First-principles data

trigonal MoTaS2Se2 in P3m1, No. 156, P-on-Se substitution (next to 3 Mo), 1/8 substitution by PBE+D3(BJ) -> lattice constant a 3.292 Å, lattice constant c 12.17 Å, mean distance from the doped site to its 3 nearest neighbours 2.425 Å, change in volume per atom -1.336 %
CdTe in Imm2, As substituting for Te, under +1% of biaxial strain in the (110) plane, 1 in 16 by PBEsol -> lattice constant a 4.493 Å, lattice constant b 4.637 Å, lattice constant c 6.558 Å, mean distance from the doped site to its 4 nearest neighbours 2.590 Å, change in volume per atom -1.183 %
monoclinic Zn2Li3SbO6 in C2/m, No. 12 by PBE -> lattice constant a 5.320 Å, lattice constant b 9.157 Å, lattice constant c 5.260 Å
L12 AuAg3 in Pm-3m by PBEsol -> lattice constant a 4.055 Å, density 12.97 g/cm³, mean distance to the nearest neighbour 2.867 Å, shortest distance between two atoms 2.867 Å
monoclinic B4As3Sb in Cm, No. 8, Si-on-As substitution (site 1 of 3), dopant: Si, 8.33% by r2SCAN -> lattice constant a 11.51 Å, lattice constant b 3.452 Å, lattice constant c 6.009 Å, mean distance from the doped site to its 4 nearest neighbours 2.040 Å, change in volume per atom -0.529 %
orthorhombic ordered W0.2Mo0.8 in Fmmm, No. 69 by PBEsol -> lattice constant a 3.138 Å, lattice constant b 4.439 Å, lattice constant c 22.16 Å, density 12.21 g/cm³, mean distance to the nearest neighbour 2.712 Å, shortest distance between two atoms 2.709 Å
tetragonal ordered AlP0.75As0.25 in P-4m2, No. 115, Ge-on-Al substitution (next to 2 As and 2 P), doped with 12.5% germanium and biaxially strained by +1.5% in the (001) plane by PBE -> lattice constant a 3.993 Å, lattice constant c 11.01 Å, mean distance from the doped site to its 4 nearest neighbours 2.498 Å, change in volume per atom 0.366 %
rhombohedral nickel silicide (Ni3Si) in R-3m, No. 166, Au-on-Ni substitution, doped with 16.7% gold and biaxially strained by +1.2% in the (111) plane by PBEsol -> lattice constant a 4.952 Å, lattice constant c 6.342 Å, mean distance from the doped site to its 12 nearest neighbours 2.528 Å, change in volume per atom 6.576 %